DFT results

Calculations on a Ga atom (with a share of the trapped electrons; neighbours O at 1.83, 1.88 and 1.88 Å; nearest metal In at 2.74 Å; 6.31 Å from the defect) at interstitial H (charge -1; as a hydroxyl; nearest metals In at 2.7 Å, In at 2.8 Å, In at 2.8 Å, Ga at 2.8 Å and Ga at 2.9 Å) in underdense amorphous InGaZnO4 of density 4.75 g/cm³ with HSE06 ΔSCF on r2SCAN geometries (remark: not checked against measurements; a learned potential made the glass; it may ionize in a larger cell; metals trap two of the electrons, and in HSE06 such forms are almost never as stable as charge +1; includes a lasting rearrangement of the glass; without the cell's charged background, about 0.2 eV higher per unit of positive charge) yield a core-level Ga 2p binding-energy shift (relative to its element's mean in the defect-free film) of -0.67 eV.

With HSE06 ΔSCF on r2SCAN geometries, we obtain for a substitutional Sn impurity at the Ga site in monoclinic gallium oxide (charge +1, on the Ga site with 6 O at 1.94 to 2.07 Å, atom: Ga with 6 O at 1.92 to 2.13 Å, 3.1 Å from the defect) (remark: such values missed their lab check, which had only other elements) a core-level Ga 2p binding-energy shift (relative to the same site in the perfect crystal) of 0.46 eV and a core-level Ga 2p binding-energy shift (relative to the mean over Ga's sites in the perfect crystal) of 0.42 eV.